Relaxed structures from a DFT study of interstitial H in amorphous Sn-Zn oxide (Sn:Zn = 2:1)

They can include metastable forms and reference structures, such as a clean host or a free molecule. Learned potentials proposed many of the starting structures, and made any amorphous part.

A periodic cell (HO95Sn38Zn19, charge +1), relaxed in r2SCAN:
153
Lattice="12.4077 0 0 0 12.4077 0 0 0 12.4077" pbc="T T T"
Sn 11.675 3.1 0.005
O 9.861 6.197 0.052
O 1.549 10.128 0.065
O 2.99 1.163 0.321
O 12.253 5.018 0.396
O 8.329 1.458 0.598
O 9.141 8.937 0.595
Sn 2.057 8.257 0.697
O 6.172 11.018 0.666
O 5.241 6.029 0.847
Sn 10.856 12.166 0.833
O 2.375 6.255 0.887
Zn 5.208 7.936 1.056
O 0.621 12.293 1.063
Zn 11.004 8.707 1.156
O 3.767 9.103 1.342
Sn 6.801 0.398 1.402
O 5.351 1.818 1.368
O 10.259 3.564 1.429
O 0.734 2.81 1.564
Sn 7.536 9.706 1.556
Sn 10.65 5.555 1.791
O 7.744 6.764 1.796
Zn 1.375 4.774 1.874
O 8.677 11.414 1.871
Sn 1.921 1.306 2.098
O 7.394 3.801 2.099
O 2.831 11.601 2.217
Sn 8.845 2.454 2.349
O 11.264 10.598 2.349
O 10.458 0.978 2.401
Sn 6.363 5.381 2.457
O 10.518 7.466 2.644
O 1.424 8.854 2.563
Sn 0.917 10.868 2.619
O 5.956 8.959 2.704
Sn 4.441 10.409 2.66
O 12.166 5.191 2.979
Zn 4.986 2.539 3.134
O 5.881 11.695 3.074
O 7.39 1.275 3.154
O 8.469 9.244 3.358
O 3.031 2.08 3.499
O 0.741 0.428 3.61
O 4.994 4.45 3.592
O 9.441 5.258 3.571
Sn 8.67 7.217 3.614
Sn 9.685 10.814 3.663
O 2.128 4.89 3.796
Zn 11.621 1.777 3.852
O 6.787 6.51 4.161
O 9.502 2.513 4.357
O 3.932 9.683 4.434
O 3.721 7.101 4.505
Sn 2.194 8.542 4.529
O 0.87 10.311 4.541
Zn 5.504 8.083 4.605
Sn 6.606 0.145 4.765
O 5.169 1.46 4.777
Sn 0.46 5.365 4.796
O 0.583 7.408 4.901
O 8.556 11.93 4.854
Sn 3.675 5.116 5.008
O 11.88 3.406 5.214
Zn 11.169 8.072 5.203
O 11.211 0.435 5.327
Sn 9.936 4.285 5.312
H 7.489 5.234 5.286
O 10.563 9.974 5.273
Sn 3.302 1.478 5.5
O 9.169 7.542 5.515
O 2.711 11.987 5.537
Sn 0.676 12.045 5.651
O 11.146 5.867 5.897
Sn 9.403 1.058 5.96
O 3.665 3.366 5.967
O 8.049 4.795 5.969
O 5.788 11.351 6.257
O 7.387 1.364 6.364
O 1.35 1.548 6.38
Zn 3.835 10.625 6.393
O 1.38 4.874 6.514
O 6.267 8.33 6.499
O 2.443 9.059 6.456
O 9.579 2.85 6.971
O 4.021 5.724 6.972
Zn 7.468 3.278 7.07
Sn 0.5 3.158 7.19
Sn 8.096 7.459 7.232
Sn 10.391 10.242 7.321
O 0.073 10.921 7.269
O 11.508 8.48 7.376
O 9.522 12.115 7.444
O 4.065 1.149 7.522
Zn 5.896 0.548 7.59
Zn 5.145 7.207 7.642
O 8.508 9.412 7.644
Zn 6.576 10.089 7.669
Zn 4.193 3.132 7.848
Sn 1.049 9.137 7.809
Sn 11.524 6.397 7.914
O 1.034 7.019 8.037
O 11.575 4.356 8.145
O 6.015 3.447 8.247
O 9.552 6.469 8.181
O 6.767 6.396 8.343
Sn 2.634 5.883 8.437
O 3.393 10.73 8.353
O 11.808 1.828 8.516
O 2.315 3.728 8.522
O 3.594 7.684 8.681
O 6.824 11.859 8.888
Zn 3.1 0.162 8.975
Sn 10.19 2.994 9.011
O 8.556 4.232 9.159
Sn 8.808 11.972 9.342
O 10.353 10.626 9.354
O 5.666 9.553 9.632
Sn 6.528 4.77 9.679
O 1.415 9.323 9.742
O 8.978 1.489 9.768
O 11.456 6.437 9.94
Sn 3.617 9.316 9.85
O 4.577 5.351 10.017
Zn 12.391 0.985 10.195
O 3.684 1.921 10.172
Sn 9.572 5.787 10.298
O 1.549 12.311 10.251
Sn 2.364 3.416 10.52
O 2.007 5.507 10.484
O 9.012 7.82 10.512
O 10.463 3.834 10.847
Sn 6.122 11.058 10.917
O 0.648 2.713 10.98
Zn 9.586 9.595 10.97
O 8.17 11.044 11.023
O 6.323 3.283 11.129
O 7.627 5.683 11.119
Zn 0.137 9.713 11.137
O 3.984 10.987 11.122
Zn 7.806 2.063 11.236
Zn 0.252 6.259 11.391
O 6.131 0.626 11.48
O 3.386 7.908 11.46
O 11.146 1.172 11.833
Sn 3.753 5.868 11.812
Sn 4.801 2.163 11.871
O 11.049 10.563 12.031
Sn 2.354 11.846 12.011
O 3.502 3.824 12.157
Sn 8.125 7.283 12.249
O 0.118 8.003 12.395
O 6.641 8.623 12.381

A periodic cell (HO95Sn38Zn19, charge +1), relaxed in HSE06:
153
Lattice="12.4077 0 0 0 12.4077 0 0 0 12.4077" pbc="T T T"
Sn 11.696 3.112 0
O 6.664 8.593 0.009
O 1.583 10.139 0.043
O 9.87 6.175 0.076
O 3.003 1.13 0.35
O 12.257 5.018 0.412
O 8.301 1.44 0.606
O 9.146 8.949 0.607
O 6.191 11.018 0.639
Sn 2.071 8.277 0.699
Sn 10.945 12.179 0.824
O 5.221 6.032 0.88
O 2.373 6.275 0.868
Zn 5.211 7.941 1.074
O 0.638 12.269 1.083
Zn 11.003 8.684 1.17
O 5.364 1.814 1.35
Sn 6.794 0.377 1.415
O 10.271 3.543 1.429
O 3.77 9.109 1.362
O 0.754 2.793 1.549
Sn 7.521 9.694 1.562
Sn 10.654 5.526 1.806
O 7.75 6.741 1.799
Zn 1.378 4.776 1.884
O 8.591 11.39 1.933
Sn 1.923 1.289 2.103
O 7.413 3.801 2.121
Sn 8.841 2.435 2.33
O 2.812 11.592 2.271
O 10.444 0.954 2.366
Sn 6.365 5.367 2.45
O 11.254 10.609 2.359
O 10.514 7.431 2.641
O 1.434 8.876 2.569
O 5.947 8.985 2.726
Sn 4.417 10.407 2.69
Sn 0.911 10.872 2.655
O 12.165 5.169 2.995
Zn 4.974 2.527 3.13
O 5.833 11.718 3.063
O 7.378 1.278 3.151
O 8.473 9.196 3.346
O 3.022 2.063 3.502
O 0.729 0.43 3.613
O 4.985 4.453 3.577
O 9.456 5.243 3.577
Sn 8.672 7.184 3.609
Sn 9.649 10.784 3.649
Zn 11.593 1.752 3.845
O 2.119 4.908 3.819
O 6.79 6.487 4.144
O 9.525 2.496 4.336
O 3.901 9.683 4.448
O 3.711 7.107 4.514
Sn 2.181 8.541 4.542
Zn 5.51 8.066 4.614
O 0.862 10.322 4.561
Sn 6.603 0.15 4.745
O 5.156 1.45 4.779
Sn 0.452 5.371 4.808
O 8.554 11.937 4.832
O 0.575 7.407 4.891
Sn 3.682 5.124 4.992
O 11.871 3.414 5.23
Zn 11.149 8.066 5.216
Sn 9.941 4.266 5.307
H 7.509 5.219 5.268
O 10.534 9.973 5.265
O 11.217 0.453 5.353
Sn 3.295 1.491 5.505
O 9.148 7.514 5.51
O 2.688 12.013 5.565
Sn 0.666 12.058 5.661
Sn 9.396 1.052 5.948
O 3.666 3.379 5.944
O 8.06 4.765 5.941
O 11.137 5.861 5.9
O 5.794 11.353 6.224
O 7.388 1.362 6.336
O 1.342 1.57 6.379
Zn 3.813 10.631 6.39
O 1.35 4.873 6.531
O 6.263 8.309 6.511
O 2.405 9.06 6.466
O 9.575 2.834 6.963
O 3.991 5.728 6.961
Zn 7.456 3.269 7.052
Sn 0.467 3.162 7.174
Sn 8.094 7.458 7.23
Sn 10.375 10.244 7.307
O 0.052 10.916 7.256
O 11.488 8.483 7.371
O 9.506 12.108 7.422
O 4.068 1.175 7.516
Zn 5.889 0.534 7.557
O 8.507 9.402 7.616
Zn 6.587 10.091 7.638
Zn 5.151 7.172 7.674
Zn 4.207 3.167 7.824
Sn 1.011 9.134 7.803
Sn 11.501 6.389 7.916
O 1 7.023 8.035
O 11.548 4.357 8.127
O 6.027 3.484 8.249
O 9.547 6.495 8.197
O 6.79 6.385 8.34
Sn 2.595 5.894 8.407
O 3.441 10.736 8.355
O 11.813 1.858 8.518
O 2.339 3.763 8.527
O 3.582 7.669 8.689
O 6.826 11.85 8.858
Zn 3.116 0.166 8.969
Sn 10.187 2.999 9.012
O 8.581 4.245 9.18
O 10.32 10.626 9.327
Sn 8.797 11.973 9.317
Sn 6.55 4.776 9.698
O 1.421 9.343 9.712
O 5.664 9.554 9.658
O 8.993 1.478 9.759
Sn 3.623 9.315 9.837
O 11.461 6.404 9.94
O 4.635 5.383 10.063
Zn 0.017 1.029 10.193
O 3.679 1.933 10.197
Sn 9.584 5.783 10.316
O 1.564 12.329 10.252
Sn 2.389 3.446 10.513
O 2.037 5.526 10.47
O 9.055 7.811 10.553
O 10.484 3.826 10.845
Sn 6.117 11.072 10.905
O 0.679 2.753 10.982
Zn 9.566 9.62 10.982
O 8.154 11.06 10.991
O 6.34 3.275 11.121
O 7.651 5.695 11.123
Zn 0.157 9.719 11.146
O 3.986 10.988 11.105
Zn 7.799 2.025 11.231
O 6.109 0.627 11.443
Zn 0.261 6.266 11.404
O 3.393 7.928 11.466
O 11.193 1.192 11.844
Sn 3.764 5.888 11.811
Sn 4.815 2.174 11.865
O 11.057 10.6 12.014
Sn 2.379 11.848 11.988
O 3.522 3.838 12.142
Sn 8.157 7.278 12.27
O 0.137 8.023 12.401

A periodic cell (HO95Sn38Zn19, charge -1), relaxed in r2SCAN:
153
Lattice="12.4077 0 0 0 12.4077 0 0 0 12.4077" pbc="T T T"
O 6.669 8.618 0.001
O 1.53 10.156 0.044
O 3.031 1.164 0.348
O 12.281 4.942 0.343
O 8.358 1.433 0.594
O 6.184 11.022 0.645
Sn 2.037 8.278 0.682
O 5.246 6.037 0.839
O 9.134 8.855 0.757
O 2.366 6.267 0.929
Zn 5.13 7.968 0.932
Sn 10.674 12.14 0.914
O 0.687 12.338 1.071
O 3.733 9.221 1.217
Sn 6.763 0.427 1.346
Zn 11.025 8.784 1.25
O 5.357 1.882 1.389
O 10.248 3.552 1.379
O 0.756 2.805 1.546
Sn 7.474 9.708 1.587
Sn 10.686 5.498 1.684
O 7.813 6.76 1.811
H 11.225 7.139 1.758
Zn 1.369 4.755 1.877
O 8.804 11.341 1.853
Sn 1.926 1.313 2.12
O 7.448 3.841 2.127
O 2.85 11.645 2.317
O 10.487 1.106 2.4
Sn 8.863 2.459 2.36
O 11.317 10.758 2.396
Sn 6.383 5.408 2.477
O 1.435 8.892 2.553
O 5.81 8.886 2.607
Sn 4.42 10.407 2.649
Sn 0.931 10.92 2.643
O 12.146 5.082 2.986
O 5.942 11.631 3.02
O 7.395 1.266 3.097
Zn 4.954 2.561 3.163
O 10.364 8.46 3.285
O 3.003 2.114 3.534
O 9.554 5.492 3.529
O 4.985 4.464 3.579
O 8.006 9.384 3.563
O 0.741 0.443 3.659
Sn 8.595 7.349 3.659
Sn 9.701 10.477 3.712
O 2.133 4.872 3.786
Zn 11.614 1.788 3.897
O 6.732 6.588 4.098
O 9.42 2.608 4.382
O 3.929 9.682 4.435
O 3.674 7.084 4.476
Zn 5.441 8.05 4.508
Sn 2.186 8.54 4.526
O 0.877 10.305 4.558
Sn 6.686 0.135 4.682
O 5.141 1.333 4.693
Sn 0.455 5.344 4.784
O 8.649 11.917 4.763
O 0.604 7.386 4.879
Sn 3.66 5.101 5.025
Zn 11.191 8.12 5.104
O 11.816 3.419 5.23
Sn 9.873 4.399 5.296
O 10.649 10.068 5.43
O 11.272 0.566 5.464
Sn 3.318 1.453 5.514
O 9.184 7.598 5.529
O 2.709 11.965 5.577
Sn 0.665 12.023 5.702
O 11.183 5.904 5.918
Sn 9.398 1.025 5.975
O 3.785 3.334 5.961
O 8.184 5.011 6.156
O 5.871 11.305 6.167
O 7.369 1.351 6.298
O 1.386 1.546 6.399
O 6.297 8.19 6.366
Zn 3.835 10.596 6.409
O 1.411 4.788 6.454
O 2.461 9.024 6.458
Zn 6.967 9.975 6.943
O 9.543 2.778 7.02
Zn 7.517 3.409 7.032
O 4.016 5.758 6.96
Sn 0.446 3.132 7.139
Sn 8.075 7.064 7.078
O 0.12 10.906 7.338
Sn 10.374 10.156 7.415
O 9.401 12.02 7.438
O 4.109 1.096 7.516
O 11.561 8.457 7.478
Zn 5.951 0.495 7.558
Zn 5.132 7.288 7.622
O 8.546 9.216 7.607
Sn 1.09 9.108 7.834
Zn 4.218 3.076 7.866
Sn 11.552 6.384 7.934
O 1.088 6.959 8.046
O 11.577 4.334 8.141
O 6.052 3.397 8.237
O 9.579 6.461 8.247
O 6.685 6.334 8.328
O 3.42 10.695 8.35
O 11.794 1.798 8.498
O 2.362 3.743 8.524
Sn 2.714 5.874 8.505
O 3.611 7.705 8.708
Zn 3.139 0.116 9.003
Sn 10.177 2.967 9.002
O 6.762 11.915 8.985
O 8.546 4.217 9.229
O 10.338 10.642 9.405
Sn 8.751 11.957 9.357
Sn 6.487 4.75 9.67
O 8.978 1.465 9.792
O 1.435 9.311 9.768
Sn 3.617 9.333 9.906
O 5.612 9.447 9.913
O 4.506 5.307 10.004
O 11.461 6.385 9.953
Zn 12.33 0.932 10.167
O 3.69 1.915 10.171
O 1.514 12.308 10.212
Sn 9.547 5.783 10.29
Sn 2.345 3.398 10.508
O 1.988 5.483 10.524
O 9.075 7.847 10.584
O 10.498 3.745 10.836
Sn 6.101 11.081 10.903
O 0.674 2.608 10.99
O 7.519 5.785 11.034
Zn 9.579 9.612 11.041
O 6.307 3.288 11.146
Zn 0.113 9.709 11.145
O 3.924 11.128 11.071
O 8.166 11.053 11.063
Zn 7.817 2.089 11.238
Zn 0.253 6.25 11.396
O 3.374 7.868 11.476
O 6.133 0.649 11.556
Sn 3.724 5.84 11.845
O 11.134 1.079 11.868
Sn 4.776 2.167 11.889
Sn 2.279 11.902 11.998
O 11.027 10.496 12.133
O 3.473 3.809 12.167
Sn 8.124 7.269 12.262
O 0.153 8.013 12.321
Sn 11.684 3.017 12.401
O 9.731 6.003 12.363

A periodic cell (HO95Sn38Zn19, charge -1), relaxed in HSE06:
153
Lattice="12.4077 0 0 0 12.4077 0 0 0 12.4077" pbc="T T T"
O 6.707 8.614 0.027
O 1.566 10.16 0.041
O 3.03 1.145 0.386
O 12.28 4.934 0.352
O 8.314 1.436 0.601
O 6.257 11.04 0.635
Sn 2.059 8.291 0.696
O 9.151 8.851 0.757
O 5.241 6.05 0.859
O 2.378 6.285 0.935
Zn 5.158 7.99 0.941
Sn 10.746 12.118 0.931
O 0.691 12.313 1.094
O 3.745 9.225 1.244
Sn 6.705 0.464 1.334
Zn 11.039 8.785 1.251
O 5.335 1.932 1.386
O 10.265 3.531 1.393
O 0.768 2.795 1.532
Sn 7.504 9.723 1.581
Sn 10.692 5.474 1.681
O 7.828 6.746 1.8
H 11.203 7.11 1.767
Zn 1.366 4.762 1.887
O 8.879 11.3 1.875
Sn 1.909 1.298 2.13
O 7.467 3.841 2.143
Sn 8.858 2.438 2.345
O 10.478 1.088 2.387
O 11.356 10.734 2.408
O 2.843 11.637 2.355
Sn 6.396 5.4 2.458
O 1.463 8.898 2.571
O 5.823 8.926 2.616
Sn 4.408 10.402 2.681
Sn 0.95 10.912 2.675
O 12.152 5.091 3.001
O 5.893 11.669 2.998
O 7.385 1.252 3.076
Zn 4.906 2.572 3.179
O 10.36 8.451 3.277
O 2.968 2.1 3.548
O 9.558 5.489 3.512
O 8.019 9.37 3.549
O 4.985 4.484 3.565
Sn 8.601 7.344 3.635
O 0.727 0.428 3.669
Sn 9.703 10.467 3.696
O 2.133 4.894 3.814
Zn 11.581 1.744 3.892
O 6.745 6.578 4.061
O 9.383 2.598 4.374
O 3.674 7.096 4.472
Zn 5.454 8.035 4.485
Sn 2.186 8.537 4.547
O 3.911 9.685 4.453
O 0.887 10.304 4.579
Sn 6.672 0.148 4.658
O 5.115 1.327 4.693
O 8.635 11.915 4.741
Sn 0.454 5.343 4.797
O 0.612 7.378 4.897
Sn 3.679 5.12 5.01
Zn 11.181 8.108 5.09
O 11.749 3.396 5.194
Sn 9.85 4.4 5.249
O 10.629 10.06 5.42
O 11.261 0.563 5.493
Sn 3.301 1.47 5.529
O 9.178 7.561 5.505
O 2.69 11.989 5.608
Sn 0.656 12.015 5.713
O 3.789 3.353 5.926
O 11.177 5.877 5.911
Sn 9.372 1.006 5.968
O 5.89 11.305 6.133
O 8.201 4.997 6.155
O 7.352 1.344 6.272
O 6.311 8.16 6.339
O 1.352 1.546 6.394
Zn 3.808 10.606 6.423
O 1.323 4.7 6.469
O 2.437 9.031 6.478
Zn 6.995 9.944 6.835
O 3.971 5.787 6.94
O 9.522 2.73 7.036
Zn 7.522 3.391 7.024
Sn 0.296 3.079 7.056
Sn 8.093 7.053 7.069
O 0.101 10.876 7.323
Sn 10.364 10.142 7.402
O 9.361 11.991 7.415
Zn 5.93 0.467 7.533
O 4.103 1.134 7.51
O 11.547 8.433 7.481
Zn 5.145 7.27 7.61
O 8.552 9.192 7.56
Zn 4.237 3.127 7.831
Sn 1.054 9.072 7.83
Sn 11.55 6.346 7.927
O 1.084 6.931 8.043
O 11.516 4.306 8.121
O 6.063 3.451 8.234
O 6.706 6.335 8.312
O 9.585 6.468 8.251
O 3.491 10.729 8.372
O 11.767 1.794 8.495
Sn 2.74 5.907 8.546
O 2.489 3.837 8.566
O 3.629 7.726 8.712
Zn 3.155 0.139 9.022
Sn 10.152 2.955 9.014
O 6.745 11.959 9.008
O 8.558 4.227 9.259
Sn 8.732 11.957 9.332
O 10.303 10.639 9.374
Sn 6.495 4.775 9.678
O 1.453 9.322 9.738
O 8.977 1.448 9.797
O 11.471 6.329 9.944
Sn 3.631 9.353 9.906
O 4.547 5.38 10.04
O 5.614 9.461 9.966
Zn 12.35 0.96 10.172
O 3.656 1.907 10.214
O 1.515 12.309 10.233
Sn 9.555 5.783 10.294
Sn 2.356 3.433 10.504
O 2.009 5.518 10.551
O 9.127 7.838 10.61
O 10.502 3.71 10.843
Sn 6.104 11.107 10.905
O 0.686 2.647 10.976
O 7.53 5.813 11.023
Zn 9.572 9.633 11.04
O 8.158 11.063 11.031
O 6.296 3.29 11.125
O 3.929 11.135 11.087
Zn 7.807 2.088 11.237
Zn 0.151 9.71 11.155
Zn 0.257 6.258 11.41
O 3.379 7.892 11.489
O 6.09 0.66 11.58
O 11.17 1.077 11.899
Sn 4.763 2.194 11.888
Sn 3.733 5.868 11.857
Sn 2.293 11.908 12.001
O 3.483 3.833 12.148
O 11.046 10.507 12.12
Sn 8.154 7.27 12.268
O 0.18 8.021 12.341
Sn 11.693 3.015 12.398
O 9.725 5.964 12.364

A periodic cell (HO95Sn38Zn19, charge +1), relaxed in r2SCAN:
153
Lattice="12.4077 0 0 0 12.4077 0 0 0 12.4077" pbc="T T T"
Sn 11.637 3.114 0.017
O 9.88 6.223 0.044
O 0.108 8.016 0.002
O 1.541 10.131 0.073
O 2.976 1.198 0.313
O 12.225 5.018 0.383
O 8.324 1.478 0.611
O 9.14 8.929 0.59
O 6.209 11.036 0.642
Sn 2.046 8.266 0.708
O 5.245 6.033 0.849
O 2.352 6.26 0.895
Sn 10.823 12.182 0.859
Zn 5.217 7.942 1.063
O 0.613 12.31 1.066
Zn 10.998 8.708 1.169
O 3.762 9.095 1.345
Sn 6.802 0.41 1.404
O 5.35 1.82 1.352
O 10.201 3.601 1.405
Sn 7.553 9.721 1.54
O 0.708 2.827 1.572
Sn 10.624 5.571 1.806
O 7.775 6.694 1.764
Zn 1.365 4.777 1.873
O 8.718 11.426 1.869
Sn 1.904 1.331 2.096
O 7.319 3.767 2.167
O 2.834 11.602 2.167
O 10.466 1.041 2.403
Sn 8.831 2.479 2.384
O 11.264 10.613 2.361
Sn 6.34 5.391 2.5
O 1.417 8.868 2.566
Sn 0.913 10.884 2.617
O 10.497 7.474 2.655
O 5.965 8.999 2.667
Sn 4.437 10.411 2.652
O 12.168 5.234 2.952
Zn 5.005 2.557 3.127
O 5.855 11.72 3.06
O 7.398 1.256 3.158
O 8.465 9.245 3.348
O 3.054 2.065 3.49
O 0.753 0.434 3.61
O 4.967 4.458 3.625
O 9.429 5.252 3.591
Sn 8.636 7.201 3.611
Sn 9.689 10.798 3.687
O 2.113 4.85 3.789
Zn 11.623 1.797 3.874
O 6.725 6.623 4.092
O 9.449 2.533 4.397
O 3.941 9.671 4.424
O 3.68 7.088 4.513
Sn 2.184 8.539 4.53
O 0.877 10.316 4.537
Zn 5.46 8.09 4.601
Sn 6.604 0.135 4.758
O 5.189 1.481 4.787
Sn 0.441 5.348 4.779
O 0.583 7.397 4.885
O 8.547 11.919 4.865
Sn 3.631 5.104 5.04
O 11.866 3.42 5.189
Zn 11.177 8.053 5.167
O 11.203 0.399 5.293
O 10.577 9.955 5.278
Sn 9.877 4.304 5.385
Sn 3.311 1.474 5.492
O 9.206 7.54 5.48
O 2.72 11.983 5.532
Sn 0.674 12.037 5.654
O 11.171 5.867 5.921
Sn 9.411 1.049 5.97
O 3.691 3.349 6
O 7.377 1.396 6.349
O 8.193 4.878 6.288
O 5.805 11.333 6.254
O 1.353 1.548 6.353
Zn 3.838 10.624 6.403
O 1.412 4.854 6.47
O 6.283 8.29 6.479
O 2.451 9.067 6.452
Zn 7.166 3.332 6.718
O 9.768 2.74 6.998
O 4.025 5.732 6.985
Sn 8.096 7.307 7.136
Sn 0.515 3.16 7.163
Sn 10.369 10.183 7.324
O 0.072 10.916 7.271
O 11.539 8.467 7.385
O 9.502 12.069 7.429
O 4.067 1.113 7.532
Zn 5.902 0.518 7.592
Zn 5.151 7.22 7.631
O 8.522 9.294 7.61
Zn 6.65 10.035 7.629
Sn 1.068 9.15 7.818
Zn 4.154 3.079 7.911
Sn 11.571 6.398 7.908
O 1.08 7.013 8.019
H 8.59 4.66 8.086
O 5.992 3.465 8.208
O 11.625 4.352 8.169
O 9.592 6.477 8.23
O 6.763 6.381 8.366
O 3.368 10.717 8.361
O 2.306 3.752 8.538
Sn 2.671 5.895 8.474
O 11.918 1.802 8.554
O 3.62 7.697 8.697
O 6.851 11.836 8.872
Zn 3.084 0.144 8.987
Sn 10.28 2.927 8.991
O 8.598 4.249 8.988
Sn 8.829 11.978 9.339
O 10.344 10.603 9.351
O 5.666 9.557 9.64
Sn 6.472 4.78 9.665
O 8.997 1.501 9.77
O 1.414 9.313 9.758
O 11.53 6.469 9.94
Sn 3.622 9.321 9.87
O 4.552 5.369 10.028
O 3.678 1.959 10.156
Zn 0.019 0.97 10.26
Sn 9.661 5.857 10.33
O 1.577 12.302 10.295
Sn 2.337 3.429 10.538
O 2.011 5.517 10.511
O 9.023 7.838 10.529
O 10.395 3.853 10.802
Sn 6.136 11.069 10.898
O 0.617 2.739 11
O 7.7 5.636 11.048
Zn 9.586 9.612 10.993
O 8.184 11.077 11.03
O 6.333 3.285 11.089
Zn 0.132 9.737 11.143
O 3.998 10.992 11.141
Zn 7.801 2.035 11.241
O 6.126 0.645 11.442
Zn 0.293 6.278 11.421
O 3.375 7.909 11.47
O 11.125 1.19 11.846
Sn 3.742 5.877 11.839
Sn 4.796 2.173 11.859
O 11.045 10.594 12.035
Sn 2.381 11.84 12.062
O 3.506 3.832 12.161
Sn 8.111 7.264 12.24
O 6.643 8.612 12.371

A periodic cell (HO95Sn38Zn19, charge +1), relaxed in HSE06:
153
Lattice="12.4077 0 0 0 12.4077 0 0 0 12.4077" pbc="T T T"
Sn 11.66 3.13 0.004
O 0.123 8.038 0.012
O 6.678 8.571 0.042
O 9.894 6.196 0.06
O 1.555 10.152 0.09
O 2.971 1.181 0.355
O 12.227 5.021 0.4
O 8.299 1.46 0.608
O 9.154 8.945 0.604
O 6.224 11.033 0.627
Sn 2.051 8.285 0.729
Sn 10.905 12.202 0.845
O 5.221 6.043 0.88
O 2.347 6.277 0.91
Zn 5.21 7.955 1.095
O 0.614 12.302 1.088
Zn 10.998 8.676 1.185
O 5.362 1.814 1.329
Sn 6.798 0.39 1.406
O 10.22 3.578 1.401
O 3.759 9.11 1.378
O 0.727 2.818 1.55
Sn 7.542 9.707 1.556
Sn 10.635 5.537 1.817
O 7.797 6.654 1.761
Zn 1.369 4.778 1.894
O 8.633 11.401 1.932
Sn 1.896 1.321 2.111
O 7.343 3.769 2.156
O 2.804 11.603 2.232
O 10.447 1.016 2.373
Sn 8.831 2.467 2.354
O 11.252 10.625 2.363
Sn 6.344 5.371 2.478
O 10.5 7.429 2.648
O 1.415 8.883 2.583
Sn 0.903 10.886 2.645
O 5.951 9.039 2.707
Sn 4.408 10.426 2.69
O 12.164 5.195 2.979
O 5.804 11.763 3.041
O 7.391 1.271 3.138
Zn 4.961 2.553 3.107
O 8.475 9.189 3.339
O 3.025 2.063 3.504
O 0.731 0.437 3.616
O 4.958 4.464 3.6
O 9.441 5.224 3.592
Sn 8.641 7.157 3.597
Sn 9.655 10.766 3.669
O 2.115 4.877 3.821
Zn 11.585 1.768 3.875
O 6.729 6.594 4.057
O 9.46 2.515 4.375
O 3.906 9.684 4.446
O 3.676 7.103 4.505
Sn 2.177 8.543 4.544
Zn 5.47 8.07 4.575
O 0.877 10.33 4.555
Sn 6.607 0.187 4.709
O 5.168 1.492 4.776
Sn 0.441 5.352 4.797
O 8.54 11.925 4.836
O 0.584 7.394 4.885
Sn 3.653 5.125 5.028
O 11.838 3.412 5.202
Zn 11.164 8.04 5.178
O 11.211 0.416 5.335
O 10.561 9.953 5.261
Sn 9.88 4.289 5.374
Sn 3.304 1.497 5.506
O 9.203 7.496 5.457
O 2.705 12.014 5.562
Sn 0.672 12.046 5.664
O 11.171 5.855 5.927
Sn 9.4 1.037 5.96
O 3.693 3.374 5.981
O 5.823 11.351 6.157
O 7.375 1.398 6.322
O 8.222 4.884 6.293
O 1.343 1.562 6.357
O 6.314 8.259 6.444
Zn 3.8 10.629 6.418
O 1.36 4.821 6.492
O 2.418 9.07 6.466
Zn 7.202 3.331 6.76
O 9.736 2.722 6.992
O 4 5.777 6.968
Sn 0.44 3.147 7.123
Sn 8.115 7.253 7.114
Zn 6.841 10.084 7.257
Sn 10.395 10.185 7.308
O 0.066 10.894 7.26
O 11.54 8.45 7.385
O 9.471 12.04 7.395
O 4.08 1.139 7.528
O 8.574 9.252 7.527
Zn 5.891 0.478 7.566
Zn 5.167 7.247 7.661
Sn 1.045 9.116 7.826
Zn 4.171 3.113 7.885
Sn 11.571 6.371 7.913
O 1.074 6.994 8.035
H 8.607 4.678 8.107
O 5.999 3.515 8.219
O 11.58 4.336 8.153
O 9.601 6.476 8.246
O 6.779 6.38 8.356
O 3.462 10.731 8.383
O 11.893 1.819 8.536
Sn 2.69 5.917 8.494
O 2.379 3.818 8.564
O 3.616 7.714 8.713
O 6.841 11.742 8.799
Zn 3.121 0.142 9.02
Sn 10.252 2.921 8.988
O 8.601 4.25 8.993
O 10.3 10.595 9.317
Sn 8.79 11.953 9.301
O 8.989 1.471 9.742
Sn 6.476 4.801 9.687
O 1.425 9.342 9.741
O 11.541 6.429 9.941
Sn 3.623 9.334 9.903
O 5.627 9.465 9.881
O 4.587 5.425 10.068
Zn 0.03 1.014 10.24
O 3.656 1.946 10.192
Sn 9.675 5.852 10.345
O 1.557 12.316 10.297
Sn 2.361 3.457 10.536
O 2.034 5.54 10.532
O 9.07 7.831 10.568
O 10.399 3.845 10.792
Sn 6.118 11.066 10.909
O 0.634 2.786 10.978
O 7.721 5.654 11.043
Zn 9.562 9.644 11.01
O 8.162 11.099 11.003
O 6.334 3.28 11.078
O 3.955 11.054 11.134
Zn 7.784 1.997 11.223
Zn 0.152 9.749 11.163
O 6.108 0.641 11.393
Zn 0.305 6.29 11.436
O 3.345 7.921 11.501
O 11.163 1.219 11.853
Sn 4.804 2.172 11.851
Sn 3.737 5.897 11.858
O 11.048 10.65 12.006
Sn 2.364 11.864 12.049
O 3.53 3.843 12.144
Sn 8.152 7.261 12.262
